Calculated properties

Mg3Au4Ga intermetallic [P4/mmm]
functional: DFT-r2SCAN
remark: without LO-TO splitting
highest-frequency Γ mode without LO–TO splitting: 274 cm⁻¹

Ba3SrMg4 intermetallic [P4/mmm]
functional: SevenNet-l3i5 (machine-learned potential)
ΔHf: -0.03 eV atom⁻¹

Ga2AsBi [I-42d]
functional: DFT-PBEsol
ΔHf: -0.10 eV atom⁻¹

dysprosium oxide (Dy2O3) [P-3m1], on the lattice of Pm2O3
functional: DFT-PBEsol
mean nearest-neighbor separation: 2.341 Å
avg. NN distance at the Dy site (7 neighbors): 2.437 Å

RuTi2O6 [P312], +1.5% biaxial strain in the (0001) plane
functional: mBEEF
D(E) averaged from about 0.2 eV below to about 0.2 eV above EF: 0.314 states/eV per atom
electron spin polarization in an energy window around EF: -99.59 %
maximum local spin moment: 1.379 Bohr magnetons

HfTi3O8 [Cm], -1% biaxial strain in the (001) plane
functional: DFT-r2SCAN
electron effective mass: 0.74 m₀

TaCu [P21/m]
functional: PET-OMat-S (machine-learned potential)
lowest zone-centre optic mode frequency (negative when imaginary): 80.47 cm⁻¹

Mn2NiPdAl4 intermetallic [Pmmm], +4.5% biaxial strain in the (001) plane
functional: MACE-MPA-0 (machine-learned potential)
cell volume per atom: 13.9 A^3/atom

Ta6IrRh [Pm-3]
functional: DFT-HSE06
calculated energy band gap: 0.00 eV

Cr8Co intermetallic [I4/mmm]
functional: MEAM (force field)
cell volume per atom: 11.7 A^3/atom

BaAuN [C2/c]
functional: PET-OMat-S (machine-learned potential)
lowest zone-centre optic mode frequency (negative when imaginary): -168.8 cm⁻¹

Zr2MnZn intermetallic [P4/mmm], at 7.5 GPa
functional: DFT-r2SCAN
D(E) averaged from about 0.2 eV below to about 0.2 eV above EF: 0.702 states/eV per atom
Fermi velocity averaged over the Fermi surface: 3.587 10⁵ m/s

Sc4RuPd2Zn [R-3m]
functional: optPBE-vdW
D(E) averaged from about 0.2 eV below to about 0.2 eV above EF: 0.600 states/eV per atom

MgY2Ag intermetallic [P4/mmm]
functional: WC
D(E) averaged from about 0.2 eV below to about 0.2 eV above EF: 1.093 states/eV per atom
Fermi velocity averaged over the Fermi surface: 2.424 10⁵ m/s

Nb2VMn3 [P63/mmc], spins parallel
functional: DFT-PBEsol
unit-cell edge length a: 4.879 Å
unit-cell edge length c: 7.707 Å
crystallographic density Dx: 8.396 g/cm^3
mean nearest-neighbor separation: 2.500 Å

strontium vanadium oxide (Sr2V3O8) [C2/m]
functional: DFT (LDA)
net magnetization: 0.23 Bohr magnetons per atom